Simulation summary

crystal; symmetry; case; functional; remark; net spin moment of the cell [μB]; largest spin moment on one atom [μB]
NbTa2N3; #155; neutral point defect V_Ta, supercell size: 24 atoms; rSCAN; doubtful: the moment doesn't fit the electron count, so bands are partly filled on this k-mesh; 1.248; 0.155
wurtzite zinc selenide; #186; point defect Sb_Se, biaxial ε∥ = +2% on (0001), doping level 1/18; DFT (LDA); doubtful; 0.228; 0.083
AlGaAs2; #156; point defect Sn_Ga (site 3 of 3), 1/9 substitution; DFT-PBEsol; doubtful; 0.353; 0.039
Cs2PtCl6; Fm-3m; neutral Cs vacancy, 36-atom cell; DFT-PBE; -; 0.999; 0.091